First-principles data

With r2SCAN, we obtain for a Zn atom (bonded to 4 O; 3.29 Å from the defect) at an O vacancy with one H 2.3 Å away (charge -1; as H on metal; the missing O was bonded to 1 Ga and 3 Zn; the metals nearest to the vacant site are Zn at 1.3 Å, Ga at 1.5 Å, Zn at 2.0 Å, Zn at 2.4 Å and Zn at 3.5 Å) in amorphous Ga-Zn oxide (Ga:Zn = 1:5) (remark: such values missed their lab check; a learned potential made the glass; metals trap two of the electrons, and in HSE06 such forms are almost never as stable as charge +1) a ⁶⁷Zn NQCC (C_Q) of 13.3 MHz and a quadrupole asymmetry parameter η of 0.72.
With r2SCAN, we obtain for a Zn atom (neighbours O at 2.03, 2.07, 2.19 and 2.21 Å; H at 1.65 Å; nearest metal Zn at 3.07 Å; 1.65 Å from the defect) at two interstitial H from a split H2 (charge 0; as one H on metal and a hydroxyl; the metals nearest to either H are Zn at 1.6 Å, Zn at 2.4 Å, In at 2.5 Å, Zn at 2.6 Å and In at 2.7 Å) in amorphous indium-zinc oxide (2:1 In:Zn) (remark: such values missed their lab check; a learned potential made the glass) a ⁶⁷Zn NQCC (C_Q) of 14.9 MHz and a quadrupole asymmetry parameter η of 0.78.